When an N atom (bonded to 3 H, and to Si of the surface; donating an H bond to F) of intact adsorbed NH3 on amorphous SiO2 with 4.1 F per nm² (coverage 0.69 per nm²) is calculated with PBEsol ΔSCF on r²SCAN+rVV10 geometries (remark: its lab check passed, but had no case like this; one small patch, and a learned potential made the glass; the surface is metastable, as it has a lower form), the N 1s core-level binding energy (CLBE, from the surface's pre-adsorption vacuum level, aligned to one measured peak) is 407.31 eV.

When an N atom (bonded to 2 C and Hf, and to Si of the surface; one of 2 alike) of intact adsorbed Hf(NMe2)4 on clean β-Si3N4(10-10) surface (areal coverage of 0.76 per square nanometer) is calculated with r²SCAN ΔSCF on r²SCAN+rVV10 geometries (remark: its lab check passed, but had no case like this; at best metastable, as a reacted form is lower; a bond of the surface opens), the N 1s core-level binding energy (CLBE, from the surface's pre-adsorption vacuum level, aligned to one measured peak) is 406.03 eV, the N 1s relative binding energy (substrate line set to zero) is 2.52 eV, the N 1s XPS shift due to initial-state effects, measured from the substrate's own peak is 2.29 eV and the screening component of the substrate-referenced nitrogen 1s binding-energy shift is 0.23 eV.